Crystal  Symmetry  Method  Result
Hf2Co3Ni  R-3m  r²SCAN  bulk resistivity times mean free path along the axis where the product is largest 13.9 ×10⁻¹⁶ Ω m²; current spin polarisation P 14 %
Sc4PtGe3  Pmm2  r²SCAN  bulk resistivity times mean free path along the axis where the product is largest 42.7 ×10⁻¹⁶ Ω m²
HfZr8Co2  P-1  r²SCAN  bulk resistivity times mean free path along the axis where the product is largest 29.7 ×10⁻¹⁶ Ω m²
La2Ir2Al  Immm  r²SCAN  bulk resistivity times mean free path along the axis where the product is largest 26.6 ×10⁻¹⁶ Ω m²
Ca4PdAu3  I4/mmm  r²SCAN  bulk resistivity times mean free path along the axis where the product is largest 11.1 ×10⁻¹⁶ Ω m²
La6Se5  C2/m  r2SCAN+rVV10  bulk resistivity times mean free path along the axis where the product is largest 38.2 ×10⁻¹⁶ Ω m²
CaAu4Zn  Cmcm  r²SCAN  bulk resistivity times mean free path along the axis where the product is largest 15.0 ×10⁻¹⁶ Ω m²
Sr3Ga4Al2  P-6m2  r²SCAN  bulk resistivity times mean free path along the axis where the product is largest 42.9 ×10⁻¹⁶ Ω m²
NiCu6Zn12  R-3  r²SCAN  bulk resistivity times mean free path along the axis where the product is largest 12.3 ×10⁻¹⁶ Ω m²
TaNb5Rh2  P-4m2  r²SCAN  bulk resistivity times mean free path along the axis where the product is largest 16.0 ×10⁻¹⁶ Ω m²
Ta2Ga2Al  C2/c  r²SCAN  bulk resistivity times mean free path along the axis where the product is largest 19.8 ×10⁻¹⁶ Ω m²
TiNbNi  Ima2  r²SCAN  bulk resistivity times mean free path along the axis where the product is largest 13.3 ×10⁻¹⁶ Ω m²
TlMn2O4  C2/c  r2SCAN+U  bulk resistivity times mean free path along the axis where the product is largest 185 ×10⁻¹⁶ Ω m²
SrCaAgGa  Amm2  r²SCAN  bulk resistivity times mean free path along the axis where the product is largest 27.3 ×10⁻¹⁶ Ω m²
Ca2Pd6BAs  Pmmn  r²SCAN  bulk resistivity times mean free path along the axis where the product is largest 33.0 ×10⁻¹⁶ Ω m²
LaNiPtSn2  P2_1/m  r²SCAN  bulk resistivity times mean free path along the axis where the product is largest 29.0 ×10⁻¹⁶ Ω m²